Compound, System, Method, Remark, "Log10 of the rate of crossing the barrier in s⁻¹ (from the gas at 1 Torr, per free site, 100 °C)", "Log10 of the rate of crossing the barrier in s⁻¹ (from the gas at 1 Torr, per free site, 200 °C)", "Log10 of the rate of crossing the barrier in s⁻¹ (from the gas at 1 Torr, per free site, 300 °C)", "Log10 of the rate of crossing the barrier in s⁻¹ (from the gas at 1 Torr, per free site, 400 °C)"
"a-InGaZnO₄ surface, OH coverage 6.9 nm⁻²", "reaction O-SiH2(NHtBu)* + H2O → O-SiH2(OH)* + tBuNH2 (co-reactant's ligand exchange; following O-H* + SiH2(NHtBu)2 → O-SiH2(NHtBu)* + tBuNH2; the grafted Si is bonded to one O of the surface), 1.16 nm² slab cell", transition-state theory on RPBE//r2SCAN+rVV10, r2SCAN+rVV10 missed its lab check on barriers; one patch of a glass that a learned potential made, -5.1, -3.7, -2.9, -2.2